DFT results

At the DFT (PBE) level, Li₄LaTe₃ (lithium lanthanum telluride) (R3̄m) shows a volumetric mass density of 4.43 g/cm3, a formation energy ΔEcp relative to the most competing phases of 36 meV per atom, an energy of cohesion of 3.39 eV per atom and a total DOS at the Fermi energy of 0.29 per eV per atom.